Calculated properties

Mg3BN3 (space group P4/mmm), C at the B position, 1 out of 8 by PBEsol => substitution energy 2.8 eV